First-principles data

crystal & functional & shortest C–Ir bond length between adsorbate and surface [Å] & longest C-C bond length in the adsorbate [Å] \\
\hline
CCCH2CH2CCCH2CH ring adsorbed on Ir(111) & rev-vdW-DF2 & 2.00 & 1.56 \\